Simulation summary

ordered LiLuPdSn0.5Si0.5 (#160) | r²SCAN | ΔEf -0.77 eV per atom
Mg4La2NdPd4 (Immm) | MACE-MPA-0 (machine-learned potential) | ΔEf -0.65 eV per atom
Pb2AlNbO6 (Fm-3m) | PBEsol | ΔEf -2.26 eV per atom
ZnHf2C (#194) | PET-OMat-S (machine-learned potential) | ΔEf -0.61 eV per atom
hexagonal zinc monosulfide | LDA | ΔEf -0.97 eV per atom; vs observed: ZnS (phase not stated): formation enthalpy -202.9 kJ/mol (298 K)
C18H10Cl2N2 (P21/c) | LDA (remark: doubtful: it includes the strain energy of another functional's geometry) | ΔEf -0.07 eV per atom
Nb2Pt (I4/mcm) | HSE06 (remark: doubtful: it includes the strain energy of another functional's geometry) | ΔEf -0.50 eV per atom
BaAuAg (C2/m) | LDA | ΔEf -0.46 eV per atom
La3Au2 (P4/mbm) | r²SCAN | ΔEf -0.71 eV per atom
TiCo2Ag2Se6 (#162) | MACE-MPA-0 (machine-learned potential) | ΔEf -0.37 eV per atom
In8Pb2AsP3 (Pm) | vdW-DF2 | ΔEf -0.04 eV per atom
Pt6TiCd (#123) | r²SCAN | ΔEf -0.64 eV per atom